{"formula": "gaseous AlMe2(OAc)⁺", "case": "doublet, cation of: (acetato)dimethylaluminium", "xc": "ωB97X-D3(BJ)", "O–Al–O valence angle [degrees]": 72}